Computed values

crystal; symmetry; method; net moment [μB per atom]; experiment
Ti4FeRu; Amm2; r2SCAN; 0.00; -
UP2O6F2; P-3m1; r2SCAN+rVV10; 0.00; -
CrMnO4; P21/c; r2SCAN+U; 0.00; Mn0.5Cr0.5O2 (alloy, orthorhombically distorted rutile, CaCl2 type, Pnnm): saturation moment per atom = 0.107 μB
VNa2Br4; Cmmm; r2SCAN+U+rVV10; 0.43; -
Fe3Pd; P4/mmm; r2SCAN; 2.28; -
VScSi; Pnma; r2SCAN; 0.00; -
CoMnAsO6; C2/c; r2SCAN+U; 0.00; -
Hg2LiCs3F9; P-3m1; r2SCAN; 0.07; -
MoNpBi2O8; C2/m; r2SCAN+U; 0.25; -
Ni9ZrMg2; R-3m; r2SCAN; 0.22; -
ReCsH2Br8; C2/m; r2SCAN+rVV10; 0.17; -
NiZnP2O7; P21/c; r2SCAN+U; 0.00; -
MnGdTlS3; Cmcm; r2SCAN+rVV10; 0.00; -
CdLi6F12; R-3; r2SCAN; 0.21; -
Gd2H2ICl3; P3m1; r2SCAN+rVV10; 0.00; -
PuRhMnO6; C2/c; r2SCAN+U; 0.67; -
CuAgK2Cl5; Cmc21; r2SCAN+U+rVV10; 0.00; -
Co3MnTi4; P4/mmm; r2SCAN; 0.26; -
C14H26CoO20S2; P-1; r2SCAN+U+rVV10; 0.05; -
MoO2; Fm-3m; r2SCAN+U; 0.67; -
IrSrBaO4; I4mm; r2SCAN; 0.14; -
pyrochlore Mn2Tl2O7; -; r2SCAN+U; 0.55; saturation moment per atom = 0.498 μB (pyrochlore)
C20H36Cl2CuN12O8; P-1; r2SCAN+rVV10; 0.01; -
InFeLa2O6; P21/c; r2SCAN+U; 0.00; -